Task: estimate the GGA-PBEsol result for a neutral vacant Si site in Mo₂SiGe₃ [Pmc2₁, orthorhombic] (24-atom cell).
Answer: electronic DOS in a window of about ±0.4 eV centered on the Fermi energy 0.414 states/eV per atom

Q: What does GGA-PBEsol give for the (001) facet of cristobalite-type GeO₂ [P4₁2₁2, tetragonal] (7.2 Å film)?
A: The EA is 5.86 eV.

Q: What does r²SCAN give for Na4ClF3 [Pm-3m] (remark: doubtful: it includes the strain energy of another functional's geometry)?
A: The formation energy referenced to the Fm3̄m phases of NaF and NaCl is 136.2 meV per atom.

Q: What does GGA-PBE give for the (010) facet of CoFe [Cmmm, orthorhombic] (8.1 Å film)?
A: The net magnetic moment μ is 2.25 μB per atom.

Task: estimate the PW91 result for Au incorporated on the Ni sublattice (16-fold site) in AuBe5-type ZrNi₅ [F4̄3m, cubic] (1 in 20) (remark: doubtful).
Answer: electronic DOS in a window of about ±0.4 eV centered on the Fermi energy 0.987 states/eV per atom

Q: What does GGA-PBEsol give for zinc-blende BP [F4̄3m, cubic]?
A: The compression modulus is 169 GPa.
Experimentally, it has a bulk modulus of 175 GPa (polycrystal, 298 K).

Q: What does GGA-PBEsol give for the (111) surface of L12 PtAu3 [Pm-3m] (7.0 Å film)?
A: The average nearest-neighbour interatomic distance is 2.826 Å, the distance between the top and bottom atomic planes of the slab is 4.733 Å and the shortest interatomic distance d_min is 2.795 Å.

Q: What does HSE06@PBE give for the (010) facet of Ga₂AsN [Cm, monoclinic] (16.0 Å film)?
A: The EA is 3.78 eV.

Q: What does r²SCAN give for a (101̄0)-oriented film of Al₅GaN₆ (about 9 Å thick ({11-20} on the underlying hexagonal axes))?
A: The calculated minimum direct energy gap is 3.350 eV.

Q: What does GGA-PBEsol give for a neutral N vacancy (site 3 of 4) in Ge2SiN4 [Cc] (28-atom cell)?
A: The max. atomic spin moment m_s is 0.223 μ_B.

Q: What does GGA-PBE give for InGaN₂ [Cm, monoclinic] (remark: doubtful: it includes the strain energy of another functional's geometry)?
A: The ΔH_f is -0.11 eV per atom.

Q: What does PBE+D3(BJ) give for Hf2TiS6 [C2/m]?
A: The a-axis lattice constant is 12.90 Å, the unit cell dimension b is 3.529 Å, the unit-cell edge length c is 8.332 Å, the density is 5.404 g/cm³, the average nearest-neighbour interatomic distance is 2.471 Å and the ∠(a, c) of the conventional cell is 104.7 °.

Task: estimate the Stillinger-Weber (force field) result for Zn6SeS2Te3 [P31m].
Answer: cell volume per atom 24.7 Å^3/atom

Task: estimate the PBEsol0 result for S incorporated on the Ge sublattice (site 1 of 5) in SiGe [Imm2, orthorhombic] (10% S).
Answer: calculated width of the largest electronic gap close to E_F 1.569 eV and calculated energy gap between occupied and unoccupied states 1.569 eV
Experiment gives Si0.5Ge0.5 (alloy, amorphous) an optical gap of 1.43 eV (film, hydrogenated a-Si,Ge:H, about 50 at.% Ge, magnetron sputtered, Tauc plot).

Task: estimate the GGA-PBEsol result for the (112̄0) facet of ThAl₂ [P6/mmm, hexagonal] (4.4 Å film).
Answer: electronic DOS in a window of about ±0.2 eV centered on the Fermi energy 1.451 states/eV per atom

Q: What does GGA-PBEsol give for a neutral vacant N site (next to 3 Mg and 1 Sn) in MgSnN₂ [R3m, rhombohedral] (28-atom cell, from the pure elements)?
A: The ΔE_f is 0.77 eV.

Task: estimate the PBEsol+D3 result for a 2D slab of AlB₃N₂P₂ [Cm, monoclinic] (2 layers) (remark: doubtful).
Answer: EA 3.87 eV

Q: What does r²SCAN give for the (010) facet of Ag₂S [Cmcm, orthorhombic] (13.9 Å film)?
A: The average nearest-neighbour interatomic distance is 2.422 Å, the distance between the top and bottom atomic planes of the slab is 13.74 Å and the shortest interatomic distance d_min is 2.380 Å.

Q: What does r²SCAN give for the (110) facet of TaTiAl₈ [P2/m, monoclinic] (10.2 Å film)?
A: The workfunction is 4.22 eV.

Q: What does PBEsol+D3(BJ) give for In₃Ga₃As₂PSb₃ [Pm, monoclinic] (remark: doubtful: it includes the strain energy of another functional's geometry)?
A: The ΔH_f is -0.08 eV per atom.

Q: What does PBE+D3(BJ) give for MgSn₃O₄ [Amm2, orthorhombic]?
A: The electron effective mass is 0.31 m0.

Task: estimate the PBE+D3(BJ) result for Mo₄SSeTe₆ [Pm, monoclinic].
Answer: average interlayer spacing 13.05 Å

Task: estimate the optB86b-vdW result for the (010) facet of InSb [Pmmn, orthorhombic] (12.2 Å film).
Answer: calculated bandgap energy 0.00 eV
Experiment gives bulk InSb (sphalerite, F-43m) a band gap of 0.17 eV (300 K, direct).

Q: What does AM05 give for the (112̄0) facet of 2H delafossite AuAlO₂ (5.9 Å film) (remark: doubtful: it includes the strain energy of another functional's geometry)?
A: The specific surface energy is 1.68 J/m².